Simulation summary

Task: estimate the ωB97M(2)//PBE0-D3(BJ) result for the gas-phase reaction Ge(NEtMe)2 → GeH(NEtMe) + MeN=CHMe (remark: not checked against measurements).
Answer: ΔH‡ (298 K), one step 156.0 kJ/mol

Task: estimate the PBE0-D3(BJ) result for the gas-phase reaction W(NEt2)6 + H2O → W(NEt2)5(OH) + HNEt2 (remark: not checked against measurements; the barrier from the reactants' complex may be much higher).
Answer: enthalpy of activation at 298 K (one step, relative to separated reactants) 229.8 kJ/mol and Eyring activation entropy of one step at 298 K and 1 bar, with separated reactants as reference -176 J/(mol K)

Task: estimate the PW6B95-D3(BJ)//ωB97X-D3(BJ) result for the gas-phase ligand-exchange reaction MoOCl4 + SiH(CH3)3 → MoH(O)Cl3 + SiCl(CH3)3 (remark: not checked against measurements).
Answer: enthalpy of the singlet transition state relative to the separated reactants at 298 K 39.7 kJ/mol

Task: estimate the PBE0-D3(BJ)//ωB97X-D3(BJ) result for the gas-phase ligand exchange Ni(CH2CHCH2)2 + Si2H6 → NiH(CH2CHCH2) + CH2CHCH2SiH2SiH3 (remark: not checked against measurements; the saddle lies below the separated products).
Answer: enthalpy of the singlet transition state relative to the separated reactants at 298 K 56.2 kJ/mol

Task: estimate the ωB97M(2)//PBE0-D3(BJ) result for the gas-phase reaction SnH3(NMe2) → SnH2 + HNMe2 (remark: not checked against measurements).
Answer: ΔH‡ (298 K), one step 187.8 kJ/mol

Q: What does ωB97M(2)//PBE0-D3(BJ) give for the gas-phase reaction InH2(NiPr2) → InH3 + iPrN=CMe2 (remark: not checked against measurements)?
A: The ΔH‡ (298 K), one step is 122.0 kJ/mol.

Task: estimate the PBE0-D3(BJ)//ωB97X-D3(BJ) result for the gas-phase reaction Al(CH3)3 + B(OH)(OSiH3)2 → Al(OB(OSiH3)2)(CH3)2 + CH4 (second reactant: a molecular model of boron's hydroxyl; surface modeled: silica) (remark: not checked against measurements).
Answer: enthalpy of the singlet transition state relative to the separated reactants at 298 K -21.5 kJ/mol

Task: estimate the PBE0-D3(BJ)//ωB97X-D3(BJ) result for the gas-phase reaction Hf(CH3O)3Cp + SiH(NH2)3 → HfH(CH3O)2Cp + Si(NH2)3(OCH3) (second reactant: a molecular model of a hydride on nitride; surface modeled: silicon nitride) (remark: not checked against measurements; the saddle lies below the separated products; another of the model's groups binds in the highest saddle, which may lie too low).
Answer: enthalpy of the singlet transition state relative to the separated reactants at 298 K -7.1 kJ/mol

Task: estimate the r2SCAN-D4//PBE0-D3(BJ) result for the gas-phase reaction Hf(NHtBu)(NMe2)3 → Hf(NH2)(NMe2)3 + Me2C=CH2 (remark: not checked against measurements).
Answer: ΔH‡ (298 K), one step 277.9 kJ/mol

Task: estimate the ωB97M-V//PBE0-D3(BJ) result for the gas-phase reaction BCl2(StBu) → BCl2(SH) + Me2C=CH2 (remark: not checked against measurements).
Answer: ΔH‡ (298 K), one step 213.6 kJ/mol, one-step activation free energy at 298 K and 1 bar 206 kJ/mol, one-step activation free energy at 500 K and 1 bar 202 kJ/mol and one-step activation free energy at 700 K and 1 bar 199 kJ/mol

Q: What does ωB97M-V//PBE0-D3(BJ) give for the gas-phase reaction MoCl5 + H2O → MoCl4(OH) + HCl (remark: not checked against measurements; the barrier from the reactants' complex may be much higher)?
A: The enthalpy of activation at 298 K (one step, relative to separated reactants) is 17.7 kJ/mol, the ΔG‡ (298 K, 1 bar), one step, relative to separated reactants is 61 kJ/mol, the ΔG‡ (500 K, 1 bar), one step, relative to separated reactants is 91 kJ/mol and the ΔG‡ (700 K, 1 bar), one step, relative to separated reactants is 120 kJ/mol.

Q: What does CCSD(T)//PBE0-D3(BJ) give for the gas-phase reaction ZnMe(OiPr) → ZnHMe + Me2CO (remark: not checked against measurements)?
A: The ΔH‡ (298 K), one step is 134.4 kJ/mol.

Task: estimate the PBE0-D3(BJ) result for the gas-phase reaction Sn(Me-amd)2 + H2O → Sn(OH)(Me-amd) + HMe-amd (Me-amd: N,N'-dimethylacetamidinato) (remark: not checked against measurements; the saddle lies below the separated products; the reactants first form a complex; the barrier from the reactants' complex may be much higher).
Answer: enthalpy of activation at 298 K (one step, relative to separated reactants) -26.9 kJ/mol and Eyring activation entropy of one step at 298 K and 1 bar, with separated reactants as reference -173 J/(mol K)

Q: What does ωB97M(2)//PBE0-D3(BJ) give for the gas-phase reaction BH2N(CH3)2 → BN(CH3)2 + H2 (remark: the same calculation in ωB97M-V missed its lab check on main-group barriers)?
A: The enthalpy of activation at 298 K for a single step is 389.5 kJ/mol.

Q: What does CCSD(T)//PBE0-D3(BJ) give for the gas-phase reaction Ru(MeCp)(dmpd) + NH3 → Ru(dmpd)(NH2) + MeCpH (dmpd: 2,4-dimethylpentadienyl) (remark: not checked against measurements; the saddle lies below the separated products; the barrier from the reactants' complex may be much higher)?
A: The enthalpy of activation at 298 K (one step, relative to separated reactants) is 196.9 kJ/mol.

Task: estimate the PW6B95-D3(BJ)//ωB97X-D3(BJ) result for the gas-phase reaction CH3CH2OH + SiH(NH2)3 → H2 + Si(NH2)3(OCH2CH3) (second reactant: a molecular model of a hydride on nitride; surface modeled: silicon nitride) (remark: not checked against measurements).
Answer: enthalpy of the singlet transition state relative to the separated reactants at 298 K 101.8 kJ/mol